chalcopyrite LGSe / r²SCAN+rVV10 / electrons' least distance to the next band, among the states near their edge 0.58 eV / electron mass in the lightest direction 0.29 mₑ / electron mass in the heaviest direction 0.30 mₑ / distance from the electrons' edge to the other spin's 0.00 eV / electrons' distance to the next band at their edge 0.61 eV / holes' least distance to the next band, among the states near their edge 0.13 eV
ZnAuF7 (space group Imma) / HSE / calculated least direct gap 3.30 eV / calculated band gap with spin-orbit coupling 3.26 eV
Hf6SrN4S4 (space group P2/m, #10) / r²SCAN / density 9.12 g/cm³ / energy above competing phases 140 meV/atom / cohesive energy 6.54 eV/atom / states at Fermi level 0.35 per eV per atom
ZnCu2SiO4 (space group I-42d, #122) / HSE / net moment 0.0 μB/atom
Dy2O3 (space group P42/nmc) / r²SCAN / shear modulus 50 GPa / Young's modulus 134 GPa; vs experimental value: Dy2O3 (Ia-3): shear modulus = 65 GPa (ceramic, 298 K, extrapolated to zero porosity), Young's modulus = 170.5 GPa (ceramic, pore-free)
(010) AuMg2Y surface (space group Cmcm, #63) / r²SCAN / surface energy 1.0 J/m2
MgSrSiO4 (space group Pnma, #62) / r²SCAN / net moment 0.0 μB/atom
Ru2WNb4Mg4Na (space group P4/mmm, #123) / r²SCAN / volume 19 Å³/atom